K2Li2Te4Zr (No. 21), vanadium on the Zr site, sublattice concentration 1/4 | LDA | net spin moment of the cell 1 μB | largest spin moment on one atom 1.110 μB
AlBNP (No. 156), Si_B center, sublattice concentration 1/9 | r2SCAN (remark: doubtful) | net spin moment of the cell 0.320 μB | largest spin moment on one atom 0.010 μB
FeMg2O6Ta (No. 146), neutral Va_Ta center, 40-atom host supercell | TASK (remark: not the ground state) | net spin moment of the cell 15 μB | largest spin moment on one atom 4.224 μB
FeI4Rb2 (No. 4), Te_I center (site 1 of 4), sublattice concentration 1/16 | r2SCAN+rVV10 | net spin moment of the cell 17 μB | largest spin moment on one atom 3.671 μB
CN2Zn (No. 166), neutral F_i center, 32-atom host supercell | PBEsol (remark: doubtful) | net spin moment of the cell 0.499 μB | largest spin moment on one atom 0.103 μB
AlCr (No. 129), neutral Va_Cr center, 32-atom host supercell | LDA | net spin moment of the cell 0.000 μB | largest spin moment on one atom 0.000 μB
NaScP2S6 (Fdd2), Ge substituting for P, 12.5% Ge | r2SCAN | net spin moment of the cell 1 μB | largest spin moment on one atom 0.089 μB
Cl16Cs6Ir3Na3O2 (No. 1), middle pair | r2SCAN | net spin moment of the cell 2 μB | largest spin moment on one atom 0.489 μB | interaction energy of the pair (negative for attraction) -0.031 eV